Simulation summary

compound; theory; B-N distance to the leaving ligand in the reactant [Å]; total Wiberg-Mayer bond order to the leaving ligand; relaxed force constant of the bond that breaks [N/m]; Bader charge on the leaving ligand in the reactant [e]; electronic dissociation energy to unrelaxed fragments [kJ/mol]
gas-phase reaction BMe3(NMe3) → BMe3 + NMe3; PBE0-D3(BJ); 1.724; 0.63; 111; 0.08; 178